Calculated properties

crystal; space group; case; theory; result
TiRuO4(110) surface; I4_1md; thickness t = 6.9 Å; MACE-MPA-0 (machine-learned potential); γ_surf 1.0 J m⁻²
Ti2TaW3(11-20) surface; P3m1; thickness t = 9.0 Å; r2SCAN; "mean distance to the closest neighbouring atom 2.649 angstrom; geometric slab thickness excluding atomic radii 6.804 angstrom; minimum interatomic distance 2.590 angstrom"